{"compound": "bromellite (BeO)", "system": "vacancy-F pair (V_{O}–F_{O}), charge -1, atom: Be with 2 O at 1.80 Å and 4 Be at 2.11 to 2.21 Å, 1.1 Å from the defect", "method": "PBEsol ΔSCF on r2SCAN geometries", "remark": "such values missed their lab check, which had only other elements", "Be 1s core-level shift (CLS) referenced to the ideal bulk crystal [eV]": -2.93}
{"compound": "cubic BN", "system": "C-Be pair (C_{B}–Be_{B}), charge 0, atom: Be with 4 N at 1.64 to 1.68 Å, part of the defect", "method": "HSE06 ΔSCF on r2SCAN geometries", "remark": "such values missed their lab check, which had only other elements", "Be 1s XPS chemical shift vs. Be on the B site (q = -1) [eV]": 0.81}